Calculated properties

compound  symmetry  case  functional  remark  result
O-site F dopant in a-InGaZnO4 (3 K/ps quench)  -  at an O site with original In–O bond lengths of 2.06, 2.09 and 2.10 Å, E_F at the CBM, referenced to ½F2 and ½O2  DD-PBE0  a learned potential made the glass; not checked against measurements; one site in one model  formation energy of the defect in the +1 charge state -0.50 eV; formation energy of the defect in the -1 charge state -0.66 eV
F on O's site in amorphous In-Ga oxide (In:Ga = 1:1)  -  at an O site originally bonded to Ga at 1.85 Å, Ga at 1.88 Å, Ga at 2.04 Å  DD-PBE0  a learned potential made the glass; not checked against measurements; one site in one model; includes a lasting rearrangement of the glass  trap depth E_c − E_t (1+/1−) -0.98 eV
Zr–O bond cleavage in Zr(OH)3-OZr(OH)3 (ZrO2 cluster model) by HO2⁻ in aqueous solution with the anion's O–O bond left intact  -  plus 3 explicit H2O, etchant conc. 1 M, route beginning with attachment of the incoming group to the metal  ωB97M-V/C-PCM//B3LYP-D4  this method missed its lab check; the change with temperature is unreliable; the metal has fewer neighbors than in many solids, so may react far more easily than its film; the metal may hold too few waters; ωB97M-V's barriers on metals are below measured ones; forms with a further bridge, which can be much lower, were left out  log10(k_Eyring/s⁻¹) per bond at 80 °C with 1 mol/L etchant 3.6
CH2C* → CH2* + C* on W(110)  -  -  RPBE//rev-vdW-DF2  not checked against measurements  ΔE of reaction with adsorbates at infinite separation -0.18 eV
dissociation of rearranged WH5⁺ into WH4⁺ and H in the gas phase  -  -  ωB97M-V//ωB97X-D3(BJ)  not checked against measurements  reaction energy for dissociation at 0 K 2.67 eV
amorphous Si3N4 with 4.3 NH2 and 4.3 NH per nm²  -  reaction N-H* + HfCp2Cl2 → N-Hf(C5H5)2Cl* + HCl (HfCp2Cl2 = dichlorobis(cyclopentadienyl)hafnium), 1.16 nm² cell  optB88-vdW//r²SCAN+rVV10  not checked against measurements; its edge-sharing tetrahedra may be unusually reactive; one patch of a glass that a learned potential made; the slab has a lower form  overall energy change of reaction from isolated reactants to isolated products 0.36 eV
amorphous In-Ga-Zn-O (In:Ga:Zn = 2:1:2)  -  O atom (bonded to 1 In, 1 Ga and 2 Zn at 1.85 to 2.19 Å), defect-free, melt-quenched sample 4  r²SCAN with semicore states  such values missed their lab check; a learned potential made the glass  oxygen-17 quadrupolar coupling C_Q 2.71 MHz
methyl-functionalized amorphous SiO2 (model of SiOCH) with 2.8 Si-CH3/nm² and 1.4 OH/nm²  -  reaction tBuCOOH → C5H10O2(CH3)* (in which the surface's Si-C bond parts, with what it took from the surface in brackets; tBuCOOH = pivalic acid), A = 1.45 nm², P = 10 Pa  transition-state theory on r²SCAN+rVV10  this method missed its lab check on sticking probabilities; one patch of a glass that a learned potential made; the slab may have a lower form; with estimated vibrations  log10 of the prefactor of the reaction from the adsorbed state in s⁻¹ at 250 °C 12.1; log10 of the rate constant from the adsorbed state in s⁻¹ at 250 °C -18.9
HfZrO4  Pc  Al on Zr's site next to interstitial H, polar orthorhombic phase, Hf and Zr in alternate (001) planes, charge -2, C1 symmetry, atom: the defect's H, with 1 Hf, 5 O and 2 Zr as neighbours  r²SCAN  -  single-atom spring constant k_max along the stiffest direction with all other atoms clamped 8.47 eV/Å²; self-force constant along the middle principal axis with the rest of the lattice frozen 4.70 eV/Å²; on-site force constant along the softest direction (all other atoms fixed) 4.32 eV/Å²; E_ZP(H) − E_ZP(D) in the harmonic approximation 67 meV
Cu  Fm-3m  Ni on Cu's site at the extrinsic stacking fault on (111)  RPBE on r²SCAN geometries  not checked against measurements  segregation energy at the site closest to the fault plane (negative = bound) 0.013 eV; minimum segregation energy among sites near the fault, negative if attractive 0.005 eV
the reaction Ru(EtCp)2* + H* → Ru(EtCp)* + EtCpH* on Ru(0001)  -  EtCpH: 1-ethylcyclopentadiene  optB88-vdW//rev-vdW-DF2  the same calculation in rev-vdW-DF2 missed its lab check; the path may rise further; only an estimate, as no saddle converged  reaction barrier referenced to the separately adsorbed reactants 1.51 eV
W–Ir pair (neutral atoms, isolated)  -  lowest electronic state found, relative to the separated-atom limit  scalar-relativistic PBE0  not checked against measurements; lacks spin-orbit coupling, which matters here  E_int at R = 1.8 Å -1.195 eV; E_int at R = 2 Å -3.882 eV
C2HF3⁺ formation from gas-phase CHF2CHF (e⁻ + CHF2CHF → C2HF3⁺ + H + 2e⁻)  -  parent molecule: 1,2,2-trifluoroethyl radical  r²SCAN-D4//ωB97X-D3(BJ)  not checked against measurements  0 K thermochemical limit for the reaction 11.61 eV
reaction HCl* → Cl* + H* on Al-terminated θ-CuAl2(001) precovered with 9.6 Cl per nm²  -  slab cell with a surface area of 1.46 nm²  rev-vdW-DF2  this method missed its lab check on clean surfaces' barriers; the surface itself rearranges; an adsorbed state may be short-lived; the layer has a lower arrangement that the search missed; may include a further rebuilding of the surface  reverse activation energy relative to the separately adsorbed products 1.61 eV
non-crystalline Al2O3 with 7.2 surface OH groups per square nanometer  -  inhibitor layer of 1,2-ethanedithiol (bound by ethanedithiol + OH* → C2H5S2* + H2O), 0.9 molecules per nm² in a 1.11 nm² surface cell  r²SCAN+rVV10  one patch of a glass that a learned potential made; the slab has a lower form  mean d(S-Al) of the bonds to the surface 2.41 Å; mean charge of a molecule's largest adsorbed fragment from Bader analysis -0.78 e; dipole moment change per cell with respect to the uninhibited surface (positive end outward = positive) 0.11 e Å
Ni(PF3)* → Ni* + PF3* on the Ni/Si-terminated NiSi(111) surface  -  -  RPBE//rev-vdW-DF2  -  activation barrier relative to the adsorbed reactant 1.04 eV
single Re atom on free-standing ML 1H-WSe2 with one empty Se column  -  -  r²SCAN+rVV10  this method missed its lab check; a second code binds it more weakly  binding energy at the most stable site, relative to the free atom (positive = bound) 4.57 eV; ΔE_TS for atom permeation, referenced to the gas-phase atom -3.24 eV
the aqueous conversion of [Ba(C6H5O7)(H2O)5]⁻ (distorted dodecahedral, singlet, ligand bound by 1 alcohol OH and 2 carboxyl O, protonated at coordinated alcohol O) to [Ba(C6H5O7)(H2O)7]⁻ (capped square antiprismatic, singlet, ligand bound by 2 carboxyl O, protonated at alcohol O)  -  balanced by liquid water; ligand, in any protonation state: citrate  ωB97M-V/SMD//B3LYP-D4 with no outer waters  not checked against measurements  change in standard Gibbs free energy at 25 °C 28.8 kJ mol⁻¹
bond scission of adsorbed CHCHCHCHCCHC that gives CCHCHCHCCHC* and H* on nickel (111)  -  -  rev-vdW-DF2  -  C-H bond length in the transition state (breaking bond) 1.70 Å; magnitude of the TS imaginary frequency with the slab atoms held fixed 788 1/cm; total net Bader charge of the adsorbed species in the TS geometry -1.17 e; ZPE difference between transition state and initial state -0.11 eV
zinc-blende InP  F-43m  Sn on In's site, charge +1  HSE06  -  Sn–P distance to the 4 nearest P neighbors 2.54 Å; radial force constant k_r between Sn and each of its 4 nearest P neighbours 6.2 eV/Å²
In-Zn-O in the amorphous phase (In:Zn at. ratio 1:1)  -  O atom (of a hydroxyl; neighbours Zn at 1.99 Å (which has 4 O), In at 2.20 Å (6 O), In at 2.27 Å (6 O); H at 1.023 Å; 1.02 Å from the defect) at interstitial H (charge -1; as a hydroxyl; nearest metals Zn at 2.0 Å, In at 2.4 Å, In at 2.7 Å, In at 2.7 Å and In at 3.0 Å)  LAK ΔSCF on r²SCAN geometries  a learned potential made the glass; metals trap two of the electrons, and in HSE06 such forms are almost never as stable as charge +1; without the cell's charged background, about 0.2 eV higher per unit of positive charge  O 1s BE shift vs. mean O BE of the defect-free film 0.77 eV
monoclinic (P21/c) HfO2 with Sr on 3.12% of the cation sites and compensating vacancies on 1.56% of the O sites  -  clamped to the polar phase's (001) plane at -1% biaxial strain, in its own lowest orientation, one quasi-random Hf31SrO63 cell  LDA  not checked against measurements  mean static dielectric constant at fixed strain 17.1; ε_⊥ at constant strain (long axis ∥ film normal, twofold axis in the film plane) 14.6; direction-averaged optical permittivity 4.96; lowest principal static κ at fixed strain 14.3; middle eigenvalue of the static dielectric tensor at fixed strain 18.1; largest principal static ε_r at constant strain 18.8
solid W(C5H5)(CF3)(CO)3 (CF3 has SMILES F[C-](F)F)  -  molecular crystal, space group P1, 1 formula unit per primitive cell, hypothetical packing copied from the Mo analogue  r²SCAN+rVV10//rev-vdW-DF2  the same calculation in rev-vdW-DF2 missed its lab check on differences between like compounds; melting and decomposition are ignored  vapour pressure at 25 °C expressed as log₁₀(p/Pa) -2.5; vapour pressure at 50 °C expressed as log₁₀(p/Pa) -1.1; vapour pressure at 100 °C expressed as log₁₀(p/Pa) 1.1; vapour pressure at 150 °C expressed as log₁₀(p/Pa) 2.8; temperature giving 1 Torr saturation vapor pressure over the solid 401 K
PH/IrAl(110) with mixed Al/Ir termination  -  -  r²SCAN+rVV10//rev-vdW-DF2  the same calculation in rev-vdW-DF2 missed its lab check  formation energy referenced to gas-phase PH3 and H2 -1.60 eV